Computed values

At the DFT (r2SCAN) level, CGaNTi₃ in P-3m1 shows a shear modulus G of 134 GPa, an E of 323 GPa, a Poisson's ratio of 0.20, a crystal density of 5.46 g/cm^3, a bulk modulus (K) of 182 GPa and a universal anisotropy index A^U of 0.04.

According to DFT (r2SCAN), InLaO₃ in P2₁/m has a shear modulus G of 42.5 GPa, an E of 110 GPa, a Poisson's ratio of 0.30, a crystal density of 6.14 g/cm^3, a bulk modulus (K) of 71.5 GPa and a universal anisotropy index A^U of 1.8.

At the DFT (r2SCAN) level, CdMg₅S₆ in C2/m shows a shear modulus G of 52.7 GPa, an E of 130 GPa, a Poisson's ratio of 0.23, a crystal density of 3.26 g/cm^3, a bulk modulus (K) of 80.1 GPa and a universal anisotropy index A^U of 0.01.

At the DFT (r2SCAN) level, Cu₂GaSc₄Zn in R-3m shows a shear modulus G of 44.1 GPa, an E of 114 GPa, a Poisson's ratio of 0.29, a crystal density of 5.15 g/cm^3, a bulk modulus (K) of 89.8 GPa and a universal anisotropy index A^U of 1.2.

According to r2SCAN+rVV10, CH3NH3AsO2·H2O in P21 has a shear modulus G of 9.5 GPa, an E of 25.1 GPa, a Poisson's ratio of 0.32, a crystal density of 2.03 g/cm^3, a bulk modulus (K) of 21.7 GPa and a universal anisotropy index A^U of 1.6.

At the r2SCAN+rVV10 level, C₃H₁₀BF₄N in P2₁/m shows a shear modulus G of 8.5 GPa, an E of 21.7 GPa, a Poisson's ratio of 0.28, a crystal density of 1.56 g/cm^3, a bulk modulus (K) of 16.4 GPa and a universal anisotropy index A^U of 0.51.

At the DFT (r2SCAN) level, Al₅HfPt in P4/mmm shows a shear modulus G of 64.8 GPa, an E of 166 GPa, a Poisson's ratio of 0.28, a crystal density of 7.09 g/cm^3, a bulk modulus (K) of 125 GPa and a universal anisotropy index A^U of 0.20.

At the DFT (r2SCAN) level, NiZn₂ in Cmcm shows a shear modulus G of 54.0 GPa, an E of 144 GPa, a Poisson's ratio of 0.33, a crystal density of 8.56 g/cm^3, a bulk modulus (K) of 144 GPa and a universal anisotropy index A^U of 3.8.